Simulation summary

Crystal; Space group; System; Theory; Remark; Result
Hg₂S₃TeZn₂; P3m1, #156; -; PET-OMat-S (machine-learned potential); -; volume 25.5 Å³/atom
O₉Pb₃Ti₂Zr; Cmmm, #65; -; MACE-MPA-0 (machine-learned potential); without LO-TO splitting; top optical phonon 797 cm-1
CdMgO₇V₂; C2, #5; -; LDA; doubtful; mean electron mass 2.30 m_e
CuNbO₃; R3c, #161; -; r²SCAN; doubtful; hole mass (harmonic mean over directions) 2.356 m_e
KO₆ScTi₂; Amm2, #38; -; GGA-PBE; -; hole mass (harmonic mean over directions) 1.730 m_e
AgCrSeTe; R3m, #160; +3% (0001) biaxial strain, out-of-plane dimension fixed; LDA; doubtful: it includes the strain energy of another functional's geometry; energy relative to the unstrained cell 35.39 meV/atom
Bi₂S₃Sb; P3m1, #156; -; PBE+rVV10L; -; volume 27.0 Å³/atom
InNZr₂; P6₃/mmc, #194; -; GGA-PBEsol; -; volume 17.0 Å³/atom
SnTe₄Zr; -; atomically thin sheet, biaxial strain ε∥ = +3%; GGA-PBE; -; "density of states within about 0.2 eV of the Fermi level 0.402 states/eV per atom; energy relative to the unstrained cell 12.47 meV/atom; mean in-plane stress, positive in tension 1.364 N/m"
InAl3O6; R3; -; vdW-DF; -; mean electron mass 0.35 m_e
GeO₈Ti₃; P312, #149; -; rigid-ion Morse (force field); doubtful; volume 22.6 Å³/atom
BaSb₂; C2/m, #12; -; PBE+D3; -; "density of states within about 0.2 eV of the Fermi level 0.429 states/eV per atom; mean Fermi velocity 4.944 10⁵ m/s"